Compound & Symmetry & Case & Functional & Remark & VBM depth below vacuum [eV] \\
\hline
hafnium germanate (HfGeO$_{4}$) & I$\bar{4}$m2, tetragonal & (100) surface plane, film 5.7 angstroms in thickness & DFT-PBE & - & 6.27 \\
In3TeSeS & Cm & sheet, 1 layer & PBE+D3(BJ) & - & 5.80 \\
gadolinium orthogallate (GdGaO$_{3}$) & C2/m, monoclinic & (001) surface plane, film 11.6 angstroms in thickness & DFT-PBEsol & - & 6.52 \\
hexagonal-diamond Ge & P63/mmc & (11-20) surface, 6.1 Å film, hydrogen-capped & DFT-PBEsol & - & 4.95 \\
rutile hafnium dioxide (001) surface & - & film 4.8 angstroms in thickness & LAK & - & 5.12 \\
InGaAl2N4 & P3m1 & (11-20) surface, 8.1 Å film & DFT-PBE & - & 5.46 \\
Ga$_{2}$TeSe & P$\bar{3}$m1, trigonal & two-dimensional crystal, 1L nanosheet & PBE+D3(BJ) & doubtful & 5.08 \\
BiOCl & - & sheet & RPBE & - & 7.23 \\
In$_{5}$N$_{4}$As (100) surface & Imm2, orthorhombic & film 7.3 angstroms in thickness & AM05 & - & 4.83 \\
In$_{2}$SeS & Pm, monoclinic & two-dimensional crystal, 1L nanosheet & SCAN & - & 6.38 \\
Si$_{3}$GeSn$_{2}$ (100) surface & Imm2, orthorhombic & d$_{slab}$ = 4.1 Å, hydrogen termination & DFT (r2SCAN) & - & 4.91 \\
Bi$_{3}$SbTe$_{6}$ & Pm, monoclinic & two-dimensional crystal, 1L nanosheet & PBEsol+D3 & - & 5.30 \\
caesium hexafluorobismuthate (CsBiF$_{6}$) & - & (11$\bar{2}$0) surface slab, about 8 Å thick, with chlorine in place of the outermost fluorine & HSE06@PBE & - & 9.56 \\
CrBr$_{2}$Cl & - & two-dimensional crystal & PW91 & - & 6.46 \\
Pb4SnSe5 & I4/mmm & (100) surface, 8.5 Å film & DFT-PBE & - & 4.32 \\
Li2O & Fm-3m & (111) surface, 16.0 Å film & DFT (r2SCAN) & - & 4.14 \\